Simulation summary

Formula; Symmetry; Case; Theory; Remark; Result
TaCr2; P63/mmc; r2SCAN structure; r²SCAN + Boltzmann transport with a constant relaxation time; "this method missed its lab check on Hall coefficients for a constant mean free path; the mean Hall coefficient's sign depends on the scattering that is assumed"; "ordinary Hall coefficient for B ∥ a and ωcτ ≪ 1 at 295 K (RH < 0 for electrons) 0.214 ×10⁻¹⁰ m³/C; normal Hall coefficient at 295 K in a weak magnetic field parallel to c (negative for n-type conduction) 4.94 ×10⁻¹⁰ m³/C; orientationally averaged weak-field ordinary Hall coefficient at 295 K 1.79 ×10⁻¹⁰ m³/C"
amorphous In-Ga-Zn oxide (In:Ga:Zn = 5:1:3); -; "In atom (bonded to 5 O; 3.85 Å from the defect) at an O vacancy holding one H (charge +1; as H on metal; the missing O was bonded to 3 In and 1 Zn; nearest metals In at 2.0 Å, In at 2.4 Å, In at 2.5 Å, Zn at 2.9 Å and In at 3.4 Å)"; HSE06 on r²SCAN geometries; "such values missed their lab check, which had only other elements; a learned potential made the glass; the structure isn't a minimum in HSE06"; indium-115 quadrupolar coupling C_Q 268 MHz
gas-phase dissociation IrCp(CNMe)⁻ → Ir(CNMe) + Cp⁻; -; CNMe: methyl isocyanide; ωB97M-V//ωB97X-D3(BJ); not checked against measurements; 0 K dissociation energy 2.67 eV
2Si+1Ga-backed N dangling-bond trap near Si3N4 on polar-face GaN; -; 1.1 Å into the amorphous Si3N4 from interface 1, the Ga face, (0001), of GaN against Si3N4, total charge 0, reaction: N• + H2 → N-H + H; r²SCAN + transition-state theory with a kT/h prefactor; "one path at one site in one model; the released atom ends up bonded, not free; not checked against measurements"; "lg(kf/s⁻¹), ZPE-corrected, at 125 °C 10.7; lg(kf/s⁻¹), ZPE-corrected, at 400 °C 11.8"
indium zinc oxide (amorphous, 1 In per 1 Zn); -; "O atom (bonded to 4 In; 2.89 Å from the defect) at an O vacancy holding two H (charge +2; as one H on metal and a hydroxyl; the missing O was bonded to 4 In; nearest metals In at 2.0 Å, In at 2.1 Å, In at 2.4 Å, In at 2.6 Å and In at 3.5 Å)"; HSE06 on r²SCAN geometries; "such values missed their lab check; a learned potential made the glass; the sign means little, as η is near 1"; C_Q (e²qQ/h) of ¹⁷O 1.23 MHz
hexagonal hafnium metal; P63/mmc; slip by 1/3[-1-123] on the (11-22) plane; PBEsol on r²SCAN geometries; not checked against measurements; unstable stacking-fault energy, also relaxed sideways 935 mJ/m²
amorphous InGaZnO4 of low density (5.24 g/cm³); -; "O atom (bonded to 1 In, 1 Ga and 1 Zn; 2.76 Å from the defect) at an O vacancy holding one H (charge +1; as H on metal; the missing O was bonded to 1 In, 1 Ga and 1 Zn; nearest metals Ga at 1.6 Å, Zn at 2.1 Å, In at 2.5 Å, Zn at 3.0 Å and In at 3.6 Å)"; HSE06 on r²SCAN geometries; "such values missed their lab check; a learned potential made the glass"; C_Q (e²qQ/h) of ¹⁷O 5.44 MHz
single gas-phase pair of neutral C and Br atoms; -; lowest-energy state found, with respect to the isolated atoms; scalar-relativistic r²SCAN; not checked against measurements; "interaction potential at an internuclear distance of 0.9 Å 63.24 eV; interaction potential at an internuclear distance of 1 Å 37.02 eV; interaction potential at an internuclear distance of 1.1 Å 20.45 eV; interaction potential at an internuclear distance of 1.2 Å 10.19 eV; interaction potential at an internuclear distance of 1.3 Å 3.957 eV; interaction potential at an internuclear distance of 1.4 Å 0.255 eV"
single N-for-O substitution in an amorphous oxide with cation composition In:Ga:Zn = 1:1:2; -; original O-site coordination: 1 Ga + 3 Zn at 1.88, 2.02, 2.07 and 2.08 Å, respectively; HISS; "a learned potential made the glass; not checked against measurements, and a related check on crystals missed; a single hole may be bound too weakly; one site in one model; may include the glass's own relaxation"; "charge-state transition level (0/+1) under the CBM 2.06 eV; charge-state transition level (0/+1) referenced to the VBM 1.40 eV"
Pca2₁ HfO2 with 6.25% Nd on cation sites, compensated by vacancies on 1.56% of O sites; -; film orientation (001), -2% biaxial strain, Hf30Nd2O63 simulation cell, one quasi-random structure; DFT-r2SCAN; not checked against measurements; "unit-cell parameter a 5.169 Å; b-axis lattice constant 4.953 Å; c-axis lattice parameter 5.166 Å"
the reaction W(CH3)6* → W(CH3)5* + CH3* on W(110); -; -; optB88-vdW//rev-vdW-DF2; the same calculation in rev-vdW-DF2 missed its lab check; "reaction barrier measured from the adsorbed reactant 0.09 eV; transition-state energy relative to the gas-phase reactant -0.79 eV"
the gas-phase ion-pair formation e⁻ + [InF3]2 → InF3⁺ + InF3⁻ + e⁻; -; -; B2GP-PLYP-D3(BJ)//ωB97X-D3(BJ); not checked against measurements; thermochemical reaction threshold ΔE(0 K) 12.81 eV
zinc-blende carborundum; -; Mg(C) defect, charge state +4, Mg relaxed off-center, resembling an interstitial–vacancy pair; r²SCAN + T-matrix; "not checked against measurements; the defect's scattering is probably a little low; a weak resonance can come from the cell's size"; phonon-scattering resonance frequency f_res 4.4 THz
the reaction RuCl* → Ru* + Cl* on Ru/Si-terminated CsCl-type RuSi(110); -; -; harmonic transition-state theory on optB88-vdW//rev-vdW-DF2; the same calculation in rev-vdW-DF2 missed its lab check on barriers; "log10 of the forward rate coefficient in s⁻¹ at 200 °C 3.4; log10 of the forward rate coefficient in s⁻¹ at 300 °C 5.0; log10 of the forward rate coefficient in s⁻¹ at 400 °C 6.1; log10 of the backward rate constant in site⁻¹ s⁻¹ at 300 °C and unit coverages 12.2"
TiSi2 thermal ALD recipe (first pulse: Ti(C6H6)2, second pulse: SiCl4, third pulse: H2, substrate: Si-terminated C54-TiSi2(111)); -; doses: 10 Pa for 2 s then 100 Pa for 10 s then 100 Pa for 10 s, with 5 s purges; a mean-field microkinetic model on r²SCAN+rVV10//rev-vdW-DF2 (worse than guessing on published processes); "this model missed its lab check; the model has no sink for the precursor's carbon, so any that stays limits growth; saturation is unsure, as dense layers rebuild the surface; self-limited growth, off the film's composition, with solid TiC favoured"; "net Si GPC at 400 °C 0.33 atoms/nm²; net Ti GPC at 400 °C 0.32 atoms/nm²"
the gas-phase ion-pair formation e⁻ + MnH(CO)3 → MnH(CO)2⁻ + CO⁺ + e⁻; -; -; B2GP-PLYP-D3(BJ)//ωB97X-D3(BJ); "not checked against measurements; a ground state's spin is unsure; spin-contaminated"; thermochemical reaction threshold ΔE(0 K) 14.16 eV